Relaxed structures from a DFT study of these cases:
- the reaction Zr(dmae)* + F* + Hdmae(g) → Zr(dmae)2* + HF(g) (dmae = 2-dimethylaminoethoxide) at a top Zr atom (originally bonded to 6 F; already out on the surface, 6.4 Å from its lattice site) on fluorinated monoclinic ZrO2(-111), with 18.0 F per nm²
- the reaction Zr(dmae)2* + 2 F* → Zr vacancy + ZrF2(dmae)2(g) (dmae = 2-dimethylaminoethoxide) at a top Zr atom (originally bonded to 6 F; already out on the surface, 6.4 Å from its lattice site) on fluorinated monoclinic ZrO2(-111), with 18.0 F per nm²
- the reaction Zr* + 4 F* → Zr vacancy + ZrF4(g) at a top Zr atom (originally bonded to 6 F; already out on the surface, 6.4 Å from its lattice site) on fluorinated monoclinic ZrO2(-111), with 18.0 F per nm²
- the reaction Zr* + 4 F* + 2 Hdmae(g) → Zr vacancy + ZrF2(dmae)2(g) + 2 HF(g) (dmae = 2-dimethylaminoethoxide) at a top Zr atom (originally bonded to 6 F; already out on the surface, 6.4 Å from its lattice site) on fluorinated monoclinic ZrO2(-111), with 18.0 F per nm²
- a top Zr atom (originally bonded to 6 F; already out on the surface, 6.4 Å from its lattice site) carrying 1 dmae (the surface has 1 F fewer; dmae = 2-dimethylaminoethoxide) on fluorinated monoclinic ZrO2(-111), with 18.0 F per nm²
- a top Zr atom (originally bonded to 6 F; already out on the surface, 6.4 Å from its lattice site) carrying 2 dmae (the surface has 2 F fewer; dmae = 2-dimethylaminoethoxide) on fluorinated monoclinic ZrO2(-111), with 18.0 F per nm²

They can include metastable forms and reference structures, such as a clean host or a free molecule. Learned potentials proposed many of the starting structures, and made any amorphous part.

A slab (C8F46H20N2O50Zr36), relaxed in r2SCAN+rVV10 with the first 48 atoms held:
162
Lattice="11.9703 0 0 -4.9808 11.1149 0 0 0 30" pbc="T T F"
F 9.416 1.998 6.005
F 3.769 5.708 6.004
F -1.879 9.416 6
F 6.556 1.361 6.582
F 0.907 5.067 6.582
F 7.224 8.771 6.582
F 2.499 2.951 6.812
F 8.819 6.657 6.812
F 3.168 10.36 6.813
F -0.054 2.424 6.918
F 6.268 6.127 6.92
F 0.618 9.832 6.919
F 1.662 0.015 7.116
F 7.983 3.722 7.116
F 2.332 7.427 7.116
F 10.669 0.321 7.457
F 5.018 4.027 7.457
F -0.633 7.733 7.457
Zr 9.733 2.516 7.792
Zr 4.082 6.221 7.793
Zr -1.568 9.925 7.79
O 4.276 0.652 7.855
O -1.375 4.358 7.854
O 4.945 8.062 7.856
Zr 6.382 0.217 8.083
Zr 0.73 3.923 8.081
Zr 7.05 7.628 8.082
Zr 3.832 2.529 8.253
Zr -1.818 6.235 8.253
Zr 4.502 9.94 8.254
F 8.421 0.907 8.529
F 2.77 4.612 8.528
F -2.88 8.319 8.529
Zr 0.496 0.382 8.725
Zr 6.815 4.087 8.724
Zr 1.165 7.793 8.724
F 1.828 2.098 8.913
F 8.149 5.802 8.914
F 2.499 9.507 8.915
O 5.924 2.207 8.965
O 0.273 5.912 8.964
O 6.593 9.617 8.966
O -0.662 2.122 9.224
O 5.658 5.827 9.225
O 0.008 9.533 9.225
O 8.57 3.279 9.473
O 2.92 6.984 9.473
O -2.73 10.69 9.473
O 3.852 2.975 10.203
O -1.809 6.662 10.2
O 4.534 10.398 10.199
O 6.68 0.249 10.539
O 0.999 3.941 10.527
O 7.343 7.637 10.559
O 0.221 0.305 10.827
O 6.554 4.001 10.825
O 0.896 7.712 10.838
Zr 5.543 2.024 11.137
O 4.24 0.462 11.223
Zr -0.107 5.748 11.159
O 4.908 7.865 11.24
Zr 6.225 9.431 11.16
Zr -0.261 2.362 11.289
O -1.403 4.153 11.341
Zr 0.388 9.79 11.334
Zr 6.041 6.075 11.353
Zr 8.613 3.555 11.489
Zr 2.965 7.24 11.522
Zr -2.696 10.995 11.541
O 9.746 1.754 11.639
O 4.093 5.425 11.62
O -1.559 9.168 11.603
Zr 8.465 0.15 11.769
Zr 2.783 3.843 11.798
Zr -2.842 7.589 11.791
O 1.734 1.925 12.074
O 8.104 5.567 12.101
O 2.453 9.311 12.053
O 7.337 1.996 12.375
O 1.672 5.671 12.352
O -3.96 9.416 12.363
O 4.489 2.822 12.709
O -1.174 6.615 12.685
O 5.166 10.283 12.701
F -0.225 2.687 13.393
O 6.085 6.538 13.399
O 0.519 10.29 13.383
O 2.722 0.098 13.642
O 3.315 7.46 13.619
F 8.907 3.71 13.703
O 8.125 0.058 13.912
O 2.46 3.747 13.932
O -3.239 7.456 13.907
F 0.784 7.616 14.064
Zr 2.207 9.23 14.147
O 6.512 3.883 14.204
Zr 7.705 5.547 14.191
O 0.219 0.149 14.309
Zr 1.464 1.784 14.316
Zr 7.63 2.05 14.573
F 0.017 5.277 14.575
Zr 2.033 5.743 14.648
Zr -3.526 9.499 14.636
Zr 4.588 3.434 14.682
Zr -1.252 7.007 14.745
F 6.309 8.875 14.657
Zr 5.279 10.92 14.726
O -1.456 9.03 14.854
F 9.715 1.747 14.986
O 4.125 5.379 15.023
Zr -0.661 10.915 15.019
O 5.725 1.526 15.076
Zr 4.905 7.233 15.105
F 4.001 9.287 15.298
F 3.326 1.851 15.373
F 9.384 5.568 15.461
F 1.063 9.743 15.734
F 6.693 6.227 15.821
F 2.536 7.414 15.851
F 0.735 2.361 15.974
F -2.702 10.902 16.01
F -3.737 8.563 16.311
F 7.681 0.686 16.395
F 7.644 3.049 16.368
F 1.86 4.9 16.365
F -0.382 7.09 16.475
F 5.692 10.718 16.587
O 5.07 3.357 16.817
F 4.928 7.536 16.997
O 4.686 0.208 17.137
H 3.731 4.795 17.442
Zr 6.173 1.662 17.459
H 3.121 9.821 17.525
H 2.866 2.678 17.599
H 5.436 5.235 17.627
C 4.715 4.424 17.723
H 1.073 8.998 17.744
H -1.28 9.57 17.678
C -0.589 10.301 18.107
C 0.697 9.631 18.542
C 2.919 2.346 18.629
C 3.069 10.147 18.556
H 2.604 1.305 18.665
H 3.807 10.932 18.716
N 1.715 10.662 18.869
H -1.098 10.778 18.95
F 7.174 2.335 18.954
C 4.707 3.897 19.142
N 4.291 2.479 19.168
H 2.221 2.949 19.223
H 3.302 9.293 19.202
H 0.505 8.986 19.407
H 5.696 3.952 19.594
H 4.017 4.505 19.744
C 1.687 10.934 20.316
H 7.304 0.67 20.544
H 5.653 0.033 20.634
C 4.26 2.083 20.582
H 3.894 1.062 20.679
H 2.041 10.054 20.866
H 5.257 2.164 21.011
H 3.579 2.737 21.141

A slab (C8F46H20N2O50Zr36), relaxed in r2SCAN+rVV10 with the first 48 atoms held:
162
Lattice="11.9703 0 0 -4.9808 11.1149 0 0 0 30" pbc="T T F"
F 9.416 1.998 6.005
F 3.769 5.708 6.004
F -1.879 9.416 6
F 6.556 1.361 6.582
F 0.907 5.067 6.582
F 7.224 8.771 6.582
F 2.499 2.951 6.812
F 8.819 6.657 6.812
F 3.168 10.36 6.813
F -0.054 2.424 6.918
F 6.268 6.127 6.92
F 0.618 9.832 6.919
F 1.662 0.015 7.116
F 7.983 3.722 7.116
F 2.332 7.427 7.116
F 10.669 0.321 7.457
F 5.018 4.027 7.457
F -0.633 7.733 7.457
Zr 9.733 2.516 7.792
Zr 4.082 6.221 7.793
Zr -1.568 9.925 7.79
O 4.276 0.652 7.855
O -1.375 4.358 7.854
O 4.945 8.062 7.856
Zr 6.382 0.217 8.083
Zr 0.73 3.923 8.081
Zr 7.05 7.628 8.082
Zr 3.832 2.529 8.253
Zr -1.818 6.235 8.253
Zr 4.502 9.94 8.254
F 8.421 0.907 8.529
F 2.77 4.612 8.528
F -2.88 8.319 8.529
Zr 0.496 0.382 8.725
Zr 6.815 4.087 8.724
Zr 1.165 7.793 8.724
F 1.828 2.098 8.913
F 8.149 5.802 8.914
F 2.499 9.507 8.915
O 5.924 2.207 8.965
O 0.273 5.912 8.964
O 6.593 9.617 8.966
O -0.662 2.122 9.224
O 5.658 5.827 9.225
O 0.008 9.533 9.225
O 8.57 3.279 9.473
O 2.92 6.984 9.473
O -2.73 10.69 9.473
O 3.851 2.972 10.193
O -1.815 6.655 10.212
O 4.537 10.39 10.199
O 6.678 0.24 10.536
O 0.997 3.951 10.523
O 7.348 7.634 10.591
O 0.228 0.303 10.832
O 6.551 4.005 10.825
O 0.896 7.707 10.835
Zr 5.558 2.018 11.138
O 4.242 0.468 11.249
Zr -0.135 5.749 11.157
Zr 6.236 9.441 11.171
Zr -0.262 2.362 11.285
O -1.405 4.145 11.337
O 4.914 7.868 11.265
Zr 0.386 9.787 11.336
Zr 6.046 6.07 11.365
Zr 8.608 3.541 11.497
Zr 2.978 7.259 11.491
O 9.757 1.747 11.617
O 4.074 5.444 11.614
O -1.567 9.155 11.589
Zr -2.688 10.989 11.564
Zr 8.475 0.158 11.77
Zr 2.788 3.83 11.766
Zr -2.836 7.579 11.829
O 2.473 9.299 12.033
O 1.729 1.932 12.082
O 8.103 5.558 12.115
O 7.351 1.992 12.346
O 1.666 5.685 12.354
O -3.96 9.418 12.391
O 4.478 2.897 12.658
O -1.16 6.563 12.729
O 5.183 10.292 12.706
F -0.237 2.702 13.389
O 6.063 6.484 13.419
O 0.492 10.205 13.366
O 2.69 0.111 13.667
F 8.887 3.684 13.702
O 3.267 7.419 13.672
O 8.119 0.021 13.895
O 2.449 3.758 13.929
O -3.243 7.44 13.932
F 0.773 7.602 14.085
Zr 2.156 9.275 14.109
Zr 7.727 5.509 14.2
Zr 1.432 1.775 14.319
O 6.498 3.879 14.257
O 0.188 0.156 14.411
Zr 2.103 5.769 14.45
Zr 7.551 2.014 14.633
O 5.63 1.438 14.652
Zr 4.578 3.361 14.657
F 6.276 8.848 14.664
Zr -3.519 9.508 14.655
Zr -1.248 7.045 14.813
O -1.469 9.038 14.815
Zr 5.231 10.867 14.765
F 0.175 5.33 14.898
F 9.693 1.694 14.968
O 4.074 5.325 15.101
Zr 4.916 7.177 15.129
Zr -0.64 10.955 15.129
F 3.922 9.192 15.323
F 3.281 1.869 15.405
F 9.41 5.533 15.452
F 1.031 9.672 15.741
F 6.72 6.235 15.828
F 0.799 2.558 15.941
F 2.362 7.028 15.997
F -2.66 10.887 16.049
F 7.519 0.711 16.295
F -3.756 8.568 16.32
F 7.671 3.08 16.384
F -0.611 7.174 16.625
F 5.598 10.649 16.626
F 5.138 3.096 16.661
F 4.895 7.504 17.004
O 4.839 0.373 17.107
H 3.022 9.836 17.524
H 5.712 5.335 17.621
H -1.318 9.844 17.669
H 8.023 5.063 17.792
H 0.944 9.062 17.832
Zr 6.42 1.816 17.925
C -0.584 10.536 18.097
C 5.555 5.004 18.638
C 0.602 9.745 18.604
C 3.008 10.02 18.592
H 4.583 4.522 18.704
F 8.14 1.813 18.816
C 7.927 4.734 18.823
H 3.828 10.688 18.844
H -1.081 11.097 18.891
N 6.627 4.063 19.006
N 1.724 10.646 18.974
H 8.73 4.037 19.051
H 3.134 9.063 19.111
H 5.578 5.883 19.293
O 5.184 1.939 19.447
H 7.995 5.612 19.476
H 0.3 9.135 19.463
C 6.472 3.672 20.42
C 1.736 10.842 20.436
C 5.227 2.809 20.546
H 4.313 3.414 20.569
H 7.466 0.474 20.694
H 7.356 3.097 20.696
H 5.737 0.063 20.767
H 1.985 9.898 20.935
H 6.418 4.562 21.063
H 5.262 2.244 21.486

A slab (C8F46H20N2O50Zr36), relaxed in r2SCAN+rVV10 with the first 48 atoms held:
162
Lattice="11.9703 0 0 -4.9808 11.1149 0 0 0 30" pbc="T T F"
F 9.416 1.998 6.005
F 3.769 5.708 6.004
F -1.879 9.416 6
F 6.556 1.361 6.582
F 0.907 5.067 6.582
F 7.224 8.771 6.582
F 2.499 2.951 6.812
F 8.819 6.657 6.812
F 3.168 10.36 6.813
F -0.054 2.424 6.918
F 6.268 6.127 6.92
F 0.618 9.832 6.919
F 1.662 0.015 7.116
F 7.983 3.722 7.116
F 2.332 7.427 7.116
F 10.669 0.321 7.457
F 5.018 4.027 7.457
F -0.633 7.733 7.457
Zr 9.733 2.516 7.792
Zr 4.082 6.221 7.793
Zr -1.568 9.925 7.79
O 4.276 0.652 7.855
O -1.375 4.358 7.854
O 4.945 8.062 7.856
Zr 6.382 0.217 8.083
Zr 0.73 3.923 8.081
Zr 7.05 7.628 8.082
Zr 3.832 2.529 8.253
Zr -1.818 6.235 8.253
Zr 4.502 9.94 8.254
F 8.421 0.907 8.529
F 2.77 4.612 8.528
F -2.88 8.319 8.529
Zr 0.496 0.382 8.725
Zr 6.815 4.087 8.724
Zr 1.165 7.793 8.724
F 1.828 2.098 8.913
F 8.149 5.802 8.914
F 2.499 9.507 8.915
O 5.924 2.207 8.965
O 0.273 5.912 8.964
O 6.593 9.617 8.966
O -0.662 2.122 9.224
O 5.658 5.827 9.225
O 0.008 9.533 9.225
O 8.57 3.279 9.473
O 2.92 6.984 9.473
O -2.73 10.69 9.473
O 3.834 2.951 10.219
O -1.803 6.654 10.196
O 4.524 10.401 10.196
O 1.01 3.909 10.534
O 7.342 7.629 10.531
O 6.651 0.26 10.554
O 0.239 0.312 10.815
O 6.55 4 10.827
O 0.889 7.709 10.835
Zr -0.062 5.721 11.141
Zr 6.19 9.433 11.139
Zr 5.535 2.049 11.174
O 4.928 7.856 11.233
Zr -0.272 2.354 11.273
O -1.391 4.158 11.329
Zr 0.411 9.77 11.342
O 4.243 0.458 11.356
Zr 6.041 6.068 11.36
Zr 8.613 3.551 11.484
Zr -2.679 10.96 11.508
O 9.742 1.754 11.579
O 4.101 5.43 11.601
Zr 2.963 7.244 11.552
O -1.581 9.152 11.6
Zr -2.873 7.553 11.741
Zr 8.449 0.166 11.788
Zr 2.798 3.878 11.844
O 2.464 9.327 12.015
O 1.762 1.869 12.137
O 8.089 5.574 12.105
O 1.7 5.674 12.301
O -3.982 9.403 12.313
O 7.352 2.01 12.381
O 4.475 2.914 12.729
O -1.174 6.626 12.658
O 5.193 10.317 12.701
F -0.262 2.63 13.347
O 6.068 6.439 13.44
O 0.501 10.066 13.402
F 8.936 3.768 13.634
O 3.475 7.628 13.586
O -2.32 11.069 13.812
O 8.101 0.016 13.909
O -3.259 7.437 13.89
O 2.363 3.719 14.008
F 0.879 7.528 14.006
Zr 1.439 1.76 14.241
Zr 7.697 5.479 14.242
Zr 2.263 9.212 14.161
O 0.236 0.107 14.346
F -0.02 5.068 14.326
O 6.5 3.826 14.372
F 5.584 1.369 14.55
Zr -3.539 9.43 14.478
Zr -1.167 6.951 14.624
Zr 7.718 2.08 14.681
Zr 5.246 10.918 14.73
Zr 4.507 3.44 14.777
F 6.344 8.822 14.773
O 9.749 1.698 14.96
Zr 1.841 5.598 15.028
O -1.494 8.915 14.965
O 4.002 5.362 15.061
Zr 4.867 7.189 15.13
Zr -0.599 10.77 15.054
F 3.236 1.738 15.393
F 4.023 9.329 15.447
F -2.505 5.674 15.462
F 0.379 2.342 15.842
F 6.758 6.285 15.844
F 2.618 7.355 15.846
F 1.142 9.776 15.806
F 8.435 3.447 16.091
F 0.169 6.625 16.143
F 7.372 1.072 16.287
F -3.652 9.625 16.388
F 5.078 3.093 16.586
F 1.889 4.555 16.6
O 10.55 0.138 16.787
F -1.019 10.861 16.911
Zr 10.281 2.352 16.971
F 4.959 7.53 17.013
F -0.984 4.108 17.296
H 1.257 0.542 17.491
H 6.78 9.883 17.734
H 1.695 2.211 17.93
C 5.907 10.49 17.957
H 5.077 9.82 18.194
H 5.543 1.236 18.317
C 1.227 1.292 18.277
H 7.06 2.854 18.323
O 9.006 2.225 18.378
H 2.794 10.976 18.38
N -0.171 1.568 18.671
C 7.881 2.769 19.041
C 11.144 0.317 19.126
H 1.784 0.908 19.139
H 4.861 0.015 19.392
C 5.445 0.936 19.37
H 0.309 3.468 19.424
H 8.138 3.782 19.377
H 1.878 9.855 19.403
C 2.489 10.761 19.416
H 10.205 0.607 19.591
C -0.156 2.549 19.775
H 4.886 1.716 19.894
H 6.789 10.93 19.875
N 6.713 0.716 20.041
H 3.382 10.55 20.01
H -1.178 2.762 20.085
C 7.458 1.942 20.258
H 0.409 2.152 20.625
H 8.351 1.704 20.847
H 6.833 2.597 20.876

A slab (C8F46H20N2O50Zr36), relaxed in r2SCAN+rVV10 with the first 48 atoms held:
162
Lattice="11.9703 0 0 -4.9808 11.1149 0 0 0 30" pbc="T T F"
F 9.416 1.998 6.005
F 3.769 5.708 6.004
F -1.879 9.416 6
F 6.556 1.361 6.582
F 0.907 5.067 6.582
F 7.224 8.771 6.582
F 2.499 2.951 6.812
F 8.819 6.657 6.812
F 3.168 10.36 6.813
F -0.054 2.424 6.918
F 6.268 6.127 6.92
F 0.618 9.832 6.919
F 1.662 0.015 7.116
F 7.983 3.722 7.116
F 2.332 7.427 7.116
F 10.669 0.321 7.457
F 5.018 4.027 7.457
F -0.633 7.733 7.457
Zr 9.733 2.516 7.792
Zr 4.082 6.221 7.793
Zr -1.568 9.925 7.79
O 4.276 0.652 7.855
O -1.375 4.358 7.854
O 4.945 8.062 7.856
Zr 6.382 0.217 8.083
Zr 0.73 3.923 8.081
Zr 7.05 7.628 8.082
Zr 3.832 2.529 8.253
Zr -1.818 6.235 8.253
Zr 4.502 9.94 8.254
F 8.421 0.907 8.529
F 2.77 4.612 8.528
F -2.88 8.319 8.529
Zr 0.496 0.382 8.725
Zr 6.815 4.087 8.724
Zr 1.165 7.793 8.724
F 1.828 2.098 8.913
F 8.149 5.802 8.914
F 2.499 9.507 8.915
O 5.924 2.207 8.965
O 0.273 5.912 8.964
O 6.593 9.617 8.966
O -0.662 2.122 9.224
O 5.658 5.827 9.225
O 0.008 9.533 9.225
O 8.57 3.279 9.473
O 2.92 6.984 9.473
O -2.73 10.69 9.473
O 3.835 2.948 10.22
O -1.801 6.655 10.194
O 4.525 10.405 10.193
O 1.015 3.912 10.539
O 7.339 7.629 10.527
O 6.652 0.259 10.555
O 0.239 0.315 10.814
O 6.55 4.001 10.826
O 0.889 7.705 10.837
Zr -0.062 5.719 11.14
Zr 6.187 9.435 11.136
Zr 5.54 2.049 11.178
O 4.923 7.857 11.231
Zr -0.27 2.355 11.277
O -1.391 4.159 11.326
Zr 0.41 9.773 11.347
O 4.243 0.459 11.351
Zr 6.038 6.068 11.355
Zr 8.612 3.549 11.489
Zr 2.961 7.245 11.547
Zr -2.679 10.966 11.507
O 9.749 1.755 11.586
O 4.096 5.431 11.594
O -1.58 9.154 11.606
Zr -2.876 7.556 11.735
Zr 8.447 0.169 11.786
Zr 2.807 3.871 11.847
O 2.463 9.327 12.016
O 1.762 1.867 12.144
O 8.088 5.576 12.102
O 1.698 5.67 12.328
O -3.982 9.406 12.306
O 7.354 2.013 12.38
O -1.181 6.627 12.647
O 4.488 2.914 12.735
O 5.185 10.304 12.692
F -0.243 2.664 13.353
O 6.064 6.447 13.428
O 0.505 10.092 13.405
F 8.929 3.775 13.645
O 3.446 7.6 13.585
O -2.318 11.081 13.816
O 8.107 0.019 13.905
O -3.26 7.446 13.887
O 2.373 3.715 13.999
F 0.864 7.55 13.967
Zr 1.437 1.769 14.249
Zr 7.694 5.483 14.235
Zr 2.261 9.22 14.16
O 0.233 0.124 14.316
F -0.03 5.085 14.327
O 6.514 3.826 14.41
Zr -3.539 9.445 14.467
F 5.589 1.378 14.587
Zr -1.18 6.96 14.607
Zr 7.732 2.07 14.719
Zr 5.244 10.935 14.718
Zr 4.512 3.44 14.795
F 6.356 8.829 14.781
O 9.777 1.717 14.939
Zr 1.861 5.646 14.928
O 4.013 5.369 15.04
O -1.505 8.926 14.975
Zr 4.868 7.196 15.116
Zr -0.6 10.773 15.071
F 3.226 1.74 15.407
F -2.498 5.654 15.435
F 4.033 9.318 15.422
F 6.75 6.304 15.823
F 2.615 7.371 15.835
F 1.134 9.75 15.801
F 0.363 2.322 15.892
F 0.172 6.686 16.108
F 8.451 3.369 16.167
F 7.424 0.999 16.285
F -3.644 9.708 16.373
F 1.841 4.617 16.515
F 5.045 3.117 16.61
O 10.525 0.11 16.757
F -0.952 10.894 16.939
Zr 10.326 2.371 16.985
F 4.951 7.495 17.012
H 1.185 0.434 17.508
O -1.113 4.112 17.558
H 6.671 9.771 17.678
H 7.523 7.488 17.773
H -1.029 6.121 17.903
C 5.81 10.401 17.897
H 1.655 2.062 18.047
H -2.691 7.557 17.983
H 4.951 9.751 18.079
C 1.164 1.134 18.337
H 6.307 5.549 18.261
F 9.07 2.034 18.395
N 8.383 5.705 18.429
C 8.351 7.153 18.397
C -1.167 5.194 18.462
N -0.233 1.419 18.732
H 7.128 4.077 18.803
C 7.113 5.165 18.886
C 11.043 0.165 19.112
H 1.706 0.689 19.178
H -0.323 5.123 19.157
C 9.494 5.219 19.23
H 8.222 7.592 19.406
H 10.103 0.451 19.578
H 9.262 4.202 19.553
H 0.369 3.199 19.664
H 6.666 10.73 19.846
C -0.201 2.306 19.909
H 6.891 5.44 19.934
H -2.341 5.829 20.146
H 10.754 2.581 20.189
H 0.282 1.797 20.751
